rearranged form of amorphous SiO2 with F, one impact of a neutral 5 eV F atom, incident along the normal, aimed at a point 0.1 Å from the highest Si atom, on a line that passes 0.89 Å from F 0.8 Å above the top and 0.10 Å from Si 0.4 Å below the top, slab at 0 K
functional: r2SCAN molecular dynamics
remark: not checked against measurements; one trajectory, not a mean; a learned potential made the glass
relaxed depth of the F that stays (below the host's highest atom, negative above it): -1.9 Å
number of the slab's bonds left broken (between the atoms that remain, after relaxing): 1
number of new bonds in the slab (between the atoms that remain, after relaxing): 0.00

bare monoclinic HfO2(-111), one impact of a neutral 5 eV F atom, incident along the normal, on a line that passes 0.80 Å from O 1.2 Å below the top and 1.59 Å from Hf 1.2 Å below the top, slab at 0 K
functional: r2SCAN molecular dynamics
remark: not checked against measurements; one trajectory, not a mean
relaxed depth of the F that stays (below the host's highest atom, negative above it): -0.700 Å
number of the slab's bonds left broken (between the atoms that remain, after relaxing): 0.00